crystal & system & method & remark & Hf 4f7/2 core-level shift with respect to the substrate line [eV] & Hf 4f7/2 initial-state shift vs. the substrate line [eV] & core-hole screening contribution to the Hf 4f7/2 BE shift relative to the substrate signal [eV] \\
\hline
amorphous HfO$_{2}$ bearing 6.7 OH groups per square nanometer & surface Hf atom (bonded to 7 O; 2.6 Å below the adsorbate-free surface's top heavy atom) beside intact adsorbed Hf(NMe2)4, surface coverage 0.84 nm⁻² & r²SCAN ΔSCF on r²SCAN+rVV10 geometries & its lab check passed, but had no case like this; one small patch, and a learned potential made the glass; at best metastable, as a reacted form is lower; a bond of the surface opens; less sure for a transition metal in a compound & 0.57 & 0.44 & 0.13 \\